DFT results

## Ba2PdAgSb2 (P-6m2)
r²SCAN+rVV10 results
barium 5d density of states at the Fermi energy per eV per barium atom: 0.13
palladium 4d density of states at the Fermi energy per eV per palladium atom: 0.24
silver 4d density of states at the Fermi energy per eV per silver atom: 0.061
antimony 5s density of states at the Fermi energy per eV per antimony atom: 0.012
antimony 5p density of states at the Fermi energy per eV per antimony atom: 0.37

## PdNiLa2Ge2 (P-6m2)
r2SCAN results
lanthanum 5d density of states at the Fermi energy per eV per lanthanum atom: 0.69
lanthanum 4f density of states at the Fermi energy per eV per lanthanum atom: 0.12
nickel 3d density of states at the Fermi energy per eV per nickel atom: 1.34
palladium 4d density of states at the Fermi energy per eV per palladium atom: 0.48
germanium 4s density of states at the Fermi energy per eV per germanium atom: 0.024
germanium 4p density of states at the Fermi energy per eV per germanium atom: 1.25

## Ga6Ir4Sr (P-6m2)
r2SCAN results
strontium 4d density of states at the Fermi energy per eV per strontium atom: 0.23
iridium 5d density of states at the Fermi energy per eV per iridium atom: 0.34
gallium 4s density of states at the Fermi energy per eV per gallium atom: 0.029
gallium 4p density of states at the Fermi energy per eV per gallium atom: 0.23

## CmZnAl3 (I4mm)
r2SCAN results
Cm-6d N(EF) in states per eV per Cm atom: 0.56
Cm-5f N(EF) in states per eV per Cm atom: 0.22
zinc 3d density of states at the Fermi energy per eV per zinc atom: 0.012
aluminum 3p density of states at the Fermi energy per eV per aluminum atom: 0.16

## Ga2Cu3La (Cmmm)
r2SCAN results
lanthanum 5d density of states at the Fermi energy per eV per lanthanum atom: 0.69
lanthanum 4f density of states at the Fermi energy per eV per lanthanum atom: 0.096
copper 3d density of states at the Fermi energy per eV per copper atom: 0.10
gallium 4s density of states at the Fermi energy per eV per gallium atom: 0.035
gallium 4p density of states at the Fermi energy per eV per gallium atom: 0.42

## Ba2RhZnN (P4/mmm)
r²SCAN+rVV10 results
barium 5d density of states at the Fermi energy per eV per barium atom: 0.52
rhodium 4d density of states at the Fermi energy per eV per rhodium atom: 0.35
zinc 3d density of states at the Fermi energy per eV per zinc atom: 0.004
nitrogen 2p density of states at the Fermi energy per eV per nitrogen atom: 0.15

## LaSiBi (Cmcm)
r²SCAN+rVV10 results
lanthanum 5d density of states at the Fermi energy per eV per lanthanum atom: 0.37
lanthanum 4f density of states at the Fermi energy per eV per lanthanum atom: 0.10
silicon 3p density of states at the Fermi energy per eV per silicon atom: 0.17
bismuth 6s density of states at the Fermi energy per eV per bismuth atom: 0.013
bismuth 6p density of states at the Fermi energy per eV per bismuth atom: 0.35

## In3Ti2Hf4 (C2/m)
r2SCAN results
hafnium 5d density of states at the Fermi energy per eV per hafnium atom: 0.90
titanium 3d density of states at the Fermi energy per eV per titanium atom: 0.98
indium 5s density of states at the Fermi energy per eV per indium atom: 0.019
indium 5p density of states at the Fermi energy per eV per indium atom: 0.25

## IrNi3La2P4 (P-4m2)
r2SCAN results
lanthanum 5d density of states at the Fermi energy per eV per lanthanum atom: 0.25
lanthanum 4f density of states at the Fermi energy per eV per lanthanum atom: 0.064
nickel 3d density of states at the Fermi energy per eV per nickel atom: 0.31
iridium 5d density of states at the Fermi energy per eV per iridium atom: 0.40
phosphorus 3p density of states at the Fermi energy per eV per phosphorus atom: 0.18

## ScIn (Cmcm)
r2SCAN results
scandium 3d density of states at the Fermi energy per eV per scandium atom: 0.95
indium 5s density of states at the Fermi energy per eV per indium atom: 0.035
indium 5p density of states at the Fermi energy per eV per indium atom: 0.27

## Mn3FePd12 (P4/mmm)
r2SCAN results
manganese 3d density of states at the Fermi energy per eV per manganese atom: 0.20
iron 3d density of states at the Fermi energy per eV per iron atom: 0.60
palladium 4d density of states at the Fermi energy per eV per palladium atom: 0.74

## ZnRuHf2 (P4/mmm)
r2SCAN results
hafnium 5d density of states at the Fermi energy per eV per hafnium atom: 0.35
ruthenium 4d density of states at the Fermi energy per eV per ruthenium atom: 0.14
zinc 3d density of states at the Fermi energy per eV per zinc atom: 0.010